Crystal	Case	Method	Remark	Thermodynamic charge transition level ε(0/-1) relative to the valence band maximum of monolayer WSe2 [eV]
O vacancy with added N near the interface of amorphous HfO2 on monolayer WSe2	within non-crystalline HfO2, 2.0 Å from interface no. 1	TASK	one site in one model; one charge is only metastable; the same calculation in HSE06 missed its lab check	-0.47